Calculations on the reaction O-SiMe3* + MoO2Cl2 → O-MoO2Cl* + SiMe3Cl (inhibitor's displacement; following O-H* + SiMe3(NMe2) → O-SiMe3* + HNMe2; the grafted Si is bonded to one O of the surface) on α-cristobalite SiO2(101) with 4.9 single silanols per nm² (1.63 nm² cell) with r²SCAN+rVV10 yield a length of the new Mo-O bond in the product of 1.86 Å.
With r²SCAN+rVV10, we obtain for the reaction MoO2Cl2 → MoO2Cl* + Cl* (dissociative adsorption) on amorphous HfO2 with no terminating surface groups (1.19 nm² cell) (remark: one patch of a glass that a learned potential made) a length of the new Mo-O bond in the product of 1.78 Å and a length of the new Cl-Hf bond in the product of 2.41 Å.
Calculations on the reaction O-H* + MoOF4 → O-MoOF3* + HF on Cu2O(100) with 5.6 bridging OH/nm² (model of native copper oxide) (1.43 nm² cell) with r²SCAN+rVV10 yield a length of the new Mo-O bond in the product of 1.92 Å.
Calculations on the reaction MoOCl4 → MoOCl3* + Cl* on a-Al2O3 slab with 7.2 surface OH per nm² (1.11 nm² cell) with r²SCAN+rVV10 (remark: one patch of a glass that a learned potential made; the slab has a lower form) yield a length of the new Mo-O bond in the product of 2.12 Å and a length of the new Cl-Al bond in the product of 2.19 Å.
Calculations on the reaction MoCl5 → MoCl4* + Cl* on hydroxylated monoclinic ZrO2(-111), with 4.5 bridging OH per nm² (1.33 nm² cell) with r²SCAN+rVV10 (remark: other bonds change too) yield a length of the new Mo-O bond in the product of 1.72 Å and a length of the new Cl-Zr bond in the product of 2.51 Å.
With r²SCAN+rVV10, we obtain for the reaction O-H* + Mo(MeCp)(CO)2(NO) → O-Mo(CO)2(NO)* + MeCpH (Mo(MeCp)(CO)2(NO) = dicarbonyl(methylcyclopentadienyl)(nitrosyl)molybdenum) on TiN(111) with a full monolayer of O at the next-layer N lattice sites and 1/3 ML H bonded to O (0.93 nm² cell) a length of the new Mo-O bond in the product of 2.27 Å.
Calculations on the reaction OH* + BuPO3H2 → O2P(OH)Bu* + H2O (BuPO3H2 = butylphosphonic acid) on amorphous MoO3, OH coverage 4.1 nm⁻² (native MoOx model) (1.46 nm² cell) with r²SCAN+rVV10 (remark: one patch of a glass that a learned potential made; the path is probably at a poor site) yield a length of the new Mo-O bond in the product of 1.89 Å.
With r²SCAN+rVV10, we obtain for the reaction O-H* + MoO2(acac)2 → O-MoO2(acac)* + Hacac (MoO2(acac)2 = bis(acetylacetonato)dioxomolybdenum) on a-Ta2O5 slab with 4.7 surface OH per nm² (1.27 nm² cell) (remark: one patch of a glass that a learned potential made; the slab has a lower form) a length of the new Mo-O bond in the product of 1.79 Å.
With r²SCAN+rVV10, we obtain for the reaction Mo(CO)6 → Mo(CO)5* + CO on OH-functionalized 4H-SiC(0001) with one group on each top-layer Si atom (0.98 nm² cell) (remark: on the hexagonally stacked one of this polytype's two terraces) a length of the new Mo-O bond in the product of 2.48 Å.
With r²SCAN+rVV10, we obtain for the reaction O-H* + MoO2Br2 → O-MoO2Br* + HBr on β-Si3N4(0001) surface with OH and NH densities of 6.0 and 6.0 nm⁻², respectively (1.50 nm² cell) (remark: the slab has a lower form) a length of the new Mo-O bond in the product of 1.83 Å.
With r²SCAN+rVV10, we obtain for the reaction O-H* + MoO2Cl2 → O-MoO2Cl* + HCl (first ligand exchange) on hydroxylated In2O3 (bixbyite) (111), 3.4 bridging OH/nm^2 (1.78 nm² cell) a length of the new Mo-O bond in the product of 1.76 Å.
With r²SCAN+rVV10, we obtain for the reaction O-H* + MoF6 → O-MoF5* + HF (with that O pulled off the surface in the product's settled form) on a-TiO2 slab with 4.1 surface OH per nm² (1.46 nm² cell) (remark: one patch of a glass that a learned potential made) a length of the new Mo-O bond in the product of 1.74 Å.